With DFT-r2SCAN, we obtain for Ca3Al2Se6O18 (R-3c) a rms displacement at 298 K (Ca, c) of 0.100 Å, a rms displacement at 298 K (Ca, perpendicular to c) of 0.087 Å, a rms displacement at 298 K (Al, c) of 0.086 Å, a rms displacement at 298 K (Al, perpendicular to c) of 0.073 Å, a rms displacement at 298 K (Se, c) of 0.085 Å and a rms displacement at 298 K (Se, perpendicular to c) of 0.079 Å.
With DFT-r2SCAN, we obtain for ZrHfC2 (P4/mmm) a rms displacement at 298 K (Hf, c) of 0.047 Å, a rms displacement at 298 K (Hf, perpendicular to c) of 0.048 Å, a rms displacement at 298 K (Zr, c) of 0.047 Å, a rms displacement at 298 K (Zr, perpendicular to c) of 0.047 Å, a rms displacement at 298 K (C, c) of 0.059 Å and a rms displacement at 298 K (C, perpendicular to c) of 0.059 Å.
With DFT-r2SCAN, we obtain for VNbP (Pnma) a rms displacement at 298 K (P, a) of 0.061 Å, a rms displacement at 298 K (P, b) of 0.057 Å and a rms displacement at 298 K (P, c) of 0.065 Å.
With r²SCAN+rVV10, we obtain for Ba6TeS4 (Cmcm) a rms displacement at 298 K (Ba, a) of 0.104 Å, a rms displacement at 298 K (Ba, b) of 0.113 Å, a rms displacement at 298 K (Ba, c) of 0.115 Å, a rms displacement at 298 K (Te, a) of 0.102 Å, a rms displacement at 298 K (Te, b) of 0.127 Å and a rms displacement at 298 K (Te, c) of 0.156 Å.